Computed values

bare (100) face of copper, full inhibitor layer of (dimethylamino)trimethylsilane (bound by SiMe3(NMe2) → SiC5H14N* + ½ H2), 1.01 nm² slab cell, inhibitor loading 2.0 molecules/nm² by RPBE//r²SCAN+rVV10 (remark: r2SCAN+rVV10 missed its lab check on layers' densities and losses; the full layer is unfavourable at 200 °C and 100 Pa) → mean per-molecule reaction energy (ΔE) 1.70 eV, reaction energy for re-adsorption of the most weakly bound molecule 1.90 eV
amorphous HfO2 surface with an OH density of 6.7 nm⁻², full inhibitor layer of benzenethiol (bound by PhSH + OH* → C6H5S* + H2O), 1.19 nm² slab cell, inhibitor loading 4.2 molecules/nm² by rev-vdW-DF2//r²SCAN+rVV10 (remark: r2SCAN+rVV10 missed its lab check on layers' densities and losses; one patch of a glass that a learned potential made; the full layer is unfavourable at 200 °C and 100 Pa) → mean per-molecule reaction energy (ΔE) 0.04 eV, reaction energy for re-adsorption of the most weakly bound molecule 0.38 eV
molybdenum (110) surface with an ordered (2×1) oxygen adlayer in three-fold hollows at half-monolayer coverage, full inhibitor layer of butanethiol (bound by BuSH → C4H9S* + ½ H2), 1.82 nm² slab cell, inhibitor loading 5.0 molecules/nm² by RPBE//r²SCAN+rVV10 (remark: r2SCAN+rVV10 missed its lab check on layers' densities and losses) → mean per-molecule reaction energy (ΔE) -0.28 eV, reaction energy for re-adsorption of the most weakly bound molecule 0.80 eV
amorphous Al2O3 surface with an OH density of 7.2 nm⁻², full inhibitor layer of ethanethiol (bound by EtSH + OH* → C2H5S* + H2O), 1.11 nm² slab cell, inhibitor loading 4.5 molecules/nm² by ωB97M-V//r²SCAN+rVV10 (remark: r2SCAN+rVV10 missed its lab check on layers' densities and losses; one patch of a glass that a learned potential made; the full layer is unfavourable at 200 °C and 100 Pa; the slab has a lower form) → mean per-molecule reaction energy (ΔE) 0.16 eV, reaction energy for re-adsorption of the most weakly bound molecule 0.07 eV
bare (0001) face of ruthenium, full inhibitor layer of p-toluidine (bound by toluidine → C7H8N* + ½ H2), 1.57 nm² slab cell, inhibitor loading 1.9 molecules/nm² by rev-vdW-DF2//r²SCAN+rVV10 (remark: r2SCAN+rVV10 missed its lab check on layers' densities and losses) → mean per-molecule reaction energy (ΔE) -2.46 eV, reaction energy for re-adsorption of the most weakly bound molecule -2.36 eV
amorphous SiO2 surface with an OH density of 4.1 nm⁻², full inhibitor layer of (diethylamino)trimethylsilane (bound by SiMe3(NEt2) + H* → SiC3H9* + C4H11N), 1.45 nm² slab cell, inhibitor loading 2.8 molecules/nm² by r²SCAN+rVV10 (remark: this method missed its lab check on layers' densities and losses; one patch of a glass that a learned potential made; the slab has a lower form) → mean per-molecule reaction energy (ΔE) -0.94 eV, reaction energy for re-adsorption of the most weakly bound molecule -0.71 eV